First-principles data

rock salt zinc monoxide(001) surface, 12.8 Å thick; DFT-PBE; electron affinity 4.3 eV; vs measured: ZnO (wurtzite, P63mc): electron affinity = 4.35 eV
cubic mercury(II) telluride(110) surface in F$\bar{4}$3m, 11.7 Å thick; DFT-PBE; electron affinity 4.5 eV; vs measured: HgTe (F-43m): electron affinity = 5.5 eV
CuInTe$_{2}$ (copper indium ditelluride) in I$\bar{4}$2d, (110) face, 4.5 Å thick; DFT-PBE; electron affinity 3.9 eV
NaMgF$_{3}$ (sodium magnesium trifluoride) in Pnma, (001) face, 8.0 Å thick; DFT (LDA); electron affinity 2.7 eV
WSSe in P$\bar{3}$m1, nanosheet, number of layers: 4; HSE06@PBE; electron affinity 3.3 eV
strontium titanium nickel antimonide SrTiNi$_{2}$Sb$_{2}$ in R3m, (11$\bar{2}$0) face, 4.3 Å thick; DFT-PBE; electron affinity 3.3 eV
AlN in Fm-3m, (110) surface, 21.5 Å film; DFT-PBEsol; electron affinity 3.4 eV; vs measured: AlN (wurtzite, P63mc): electron affinity = 1.9 eV (298 K)
B8C4TeSe3, sheet; DFT-PBEsol (remark: doubtful); electron affinity 2.9 eV
elemental silicon-I(111) surface, hydrogen-terminated film, 15.7 Å thick; DFT-r2SCAN; electron affinity 3.8 eV
BiSb$_{3}$Te$_{6}$ in Pm, nanosheet, 1-layer-thick film; PBE+D3(BJ); electron affinity 4.2 eV
Si$_{3}$CGe$_{2}$(11$\bar{2}$0) surface in P3m1, 3.6 Å thick; DFT-PBEsol; electron affinity 4.4 eV
BiSbTe$_{3}$ in P2/m, nanosheet, 1-layer-thick film; r²SCAN+D4; electron affinity 4.2 eV